DFT results

r2SCAN+rVV10 predicts that Al$_{2}$S$_{3}$ (Cmc2$_{1}$, No. 36) has an E$_{hull}$ of 15 meV/atom, an E$_{coh}$ of 4.59 eV/atom and a density of 2.55 g/cc. When Al2S3 (P61) is measured, the cohesive energy is 4.59 eV per atom (heats of formation). When Al2S3 (wurtzite) is measured, the density is 2550 kg/m³, or 2.55 g/cm³.